{"formula": "CoNiGeSi", "sg": "P21/m", "case": "periodic 1/1 multilayer", "xc": "DFT-PBE", "near-Fermi-level density of states (DOS, window half-width ≈ 0.4 eV) [states/eV per atom]": 0.441}
{"formula": "PbTiO3", "sg": "Amm2", "xc": "DFT-PBEsol", "remark": "doubtful", "average electron effective mass [m_e]": 0.81}